Simulation summary

SiH2(NHtBu)2 adsorbed on Si0.5Ge0.5(100)-(2×1), with one Cl on each dimer atom, coverage 0.41 per nm², intact
functional: r2SCAN+rVV10
remark: one random arrangement of the alloy
shortest non-bonded adsorbate H to surface Cl distance: 2.87 Å